First-principles data

[r2SCAN] Sr3IrIn3Ge2 [P-62m]: absorption cross section per particle volume (C_abs/V) for a small sphere immersed in water, 400 to 700 nm = 16 μm²/μm³, absorption cross section per particle volume (C_abs/V) for a small sphere immersed in water, 700 to 1350 nm = 4.7 μm²/μm³
[r2SCAN] Sc5Ir4Al [P4/mmm]: absorption cross section per particle volume (C_abs/V) for a small sphere immersed in water, 400 to 700 nm = 19 μm²/μm³, absorption cross section per particle volume (C_abs/V) for a small sphere immersed in water, 700 to 1350 nm = 4.6 μm²/μm³
[r2SCAN] Y4Pd2In5 [P2/m]: absorption cross section per particle volume (C_abs/V) for a small sphere immersed in water, 400 to 700 nm = 20 μm²/μm³, absorption cross section per particle volume (C_abs/V) for a small sphere immersed in water, 700 to 1350 nm = 5.5 μm²/μm³
[r2SCAN] Y2In2Al [C2/m]: absorption cross section per particle volume (C_abs/V) for a small sphere immersed in water, 400 to 700 nm = 15 μm²/μm³, absorption cross section per particle volume (C_abs/V) for a small sphere immersed in water, 700 to 1350 nm = 6.6 μm²/μm³
[r2SCAN] AgZnGa5 [C2/c]: absorption cross section per particle volume (C_abs/V) for a small sphere immersed in water, 400 to 700 nm = 4.9 μm²/μm³, absorption cross section per particle volume (C_abs/V) for a small sphere immersed in water, 700 to 1350 nm = 1.4 μm²/μm³
[r2SCAN] Sc3CSe2 [Immm]: absorption cross section per particle volume (C_abs/V) for a small sphere immersed in water, 400 to 700 nm = 9.2 μm²/μm³, absorption cross section per particle volume (C_abs/V) for a small sphere immersed in water, 700 to 1350 nm = 10 μm²/μm³
[r2SCAN] CaMgIr4 [F-43m]: absorption cross section per particle volume (C_abs/V) for a small sphere immersed in water, 400 to 700 nm = 7.9 μm²/μm³, absorption cross section per particle volume (C_abs/V) for a small sphere immersed in water, 700 to 1350 nm = 2.8 μm²/μm³
[r2SCAN] BaSr2Ag2 [P21/m]: absorption cross section per particle volume (C_abs/V) for a small sphere immersed in water, 400 to 700 nm = 48 μm²/μm³, absorption cross section per particle volume (C_abs/V) for a small sphere immersed in water, 700 to 1350 nm = 6.9 μm²/μm³